Simulation summary

Formula  Space group  System  Theory  Remark  Result
MgNiO2  Pmmm  -  DFT (LDA)  -  max. atomic spin moment ms 1.215 μB
La2GaTe(11-20)  R-3m  film 8.6 angstroms in thickness  DFT-r2SCAN  -  average DOS within approximately ±0.2 eV of the Fermi level 0.705 states/eV per atom
ordered In0.5Ga0.5S0.5Se0.5(100)  P2/m  film 9.4 angstroms in thickness  DFT-HSE06  doubtful: it includes the strain energy of another functional's geometry  E_surf 0.40 J/m^2
Ta2Mo5(0001)  R-3m  film 19.3 angstroms in thickness  HSEsol+SOC  doubtful: it includes the strain energy of another functional's geometry  E_surf 3.47 J/m^2
Mo2Ru3Ni(11-20)  P-6m2  film 5.4 angstroms in thickness  DFT (LDA)  -  average DOS within approximately ±0.2 eV of the Fermi level 1.434 states/eV per atom; max. atomic spin moment ms 0.002 μB
ordered W0.75Mo0.25C  Imm2  -  DFT-r2SCAN  -  average volume per atom 10.4 Å³/atom
AgP3O8  C2/m  substitutional Pt on the Ag site, 1/4 substitution  r2SCAN+D3(BJ)  doubtful: it relaxed to a cell whose proportions differ from the given one's by over 8%  substitution energy 3.07 eV
Zr4Co7Ge6  Im-3m  neutral missing Co atom (4-fold site), 34-atom simulation cell, with respect to the elemental phases  DFT-HSE06  doubtful: it includes the strain energy of another functional's geometry  defect formation energy 1.23 eV
LaNdNi4Ge2Sb2  Imma  -  DFT-PBEsol  -  total magnetic moment per atom 0.33 μB per atom
KLiMgO2  C2/m  -  DFT-PBEsol  doubtful  mh* (harmonic average over directions) 2.694 m_e
Y8CoAg2  C2/m  -  DFT-r2SCAN  -  mean bond length at the Ag site for 9-fold coordination 3.182 Å
Ti3NbCo2  P4/mmm  -  DFT-PBEsol  -  average DOS within approximately ±0.4 eV of the Fermi level 1.069 states/eV per atom; Hill-averaged shear modulus GH 50.68 GPa; aggregate Young's modulus Y (VRH) 138.7 GPa; c11 248.2 GPa; c12 153.4 GPa; c13 145.4 GPa
Ti4TaGe3  I4/mcm  neutral missing Ta atom, 32-atom simulation cell, with respect to the elemental phases  PET-OMAD-S (machine-learned potential)  -  defect formation energy 1.88 eV
LaYCu2  P4/mmm  neutral missing La atom, calculated in a cell of 32 atoms  mBEEF  -  average DOS within approximately ±0.4 eV of the Fermi level 0.736 states/eV per atom
HfW3C4(010)  C2/m  film 6.2 angstroms in thickness  DFT-PBEsol  -  work function φ 4.34 eV
Rh5Co8Ni3  P3m1  -  TM  -  average DOS within approximately ±0.4 eV of the Fermi level 1.103 states/eV per atom; degree of spin polarisation around EF -35.85 %; max. atomic spin moment ms 1.910 μB